First-principles data

rhombohedral CsICl2(01-12)/cubic AlAs(110) by r2SCAN+rVV10 with HSE06 band edges => valence offset (film less substrate) -0.631 eV, conduction offset (film less substrate) 0.595 eV